Calculations on Nb substituting for Co in CsCl-type CoSi [Pm-3m] (12.5% Nb) with HSE03 yield a DOS near EF (about ±0.4 eV) of 0.282 states/eV per atom and a DOS spin polarization near EF of 11.02 %. Calculations on a free-standing 2D crystal of gadolinium tritelluride [Cmcm, No. 63] (1-layer-thick film) with HSE06+D3(BJ) yield a magnetization M of 1.75 μB/atom. Calculations on a Bi atom occupying a Te lattice site (Bi_Te) (site 1 of 4) in In7GaTe4Se4 [Pm, No. 6] (site fraction 1/8) with LDA (remark: doubtful) yield a total spin magnetic moment of the cell of 0.486 μ_B and a highest spin magnetic moment among all atomic sites of 0.239 μ_B. Calculations on GaAl5As4Sb2 [P3m1, No. 156] with HISS yield a calculated largest Eg near the Fermi energy of 0.877 eV and a calculated ε(lowest unoccupied) − ε(highest occupied) of 0.877 eV. Calculations on ScGa4Al3N8 [Cm, No. 8] with HSE06 yield a lattice parameter a of 11.69 Å, a lattice constant b of 3.191 Å and a lattice constant c of 11.06 Å. With TASK, we obtain for Al3B2As5 (100) [I-4m2, No. 119] (thickness t = 7.4 Å) a calculated band-gap energy of 0.85 eV. Calculations on ZnBi2O6 [P-31m, No. 162] with PBEsol yield a lowest zone-centre optic mode frequency (negative when imaginary) of 38.20 cm⁻¹. Calculations on the (11-20) surface of InGa3PAs3 [R3m] (8.1 Å film) with AM05 yield a calculated band-gap energy of 1.22 eV.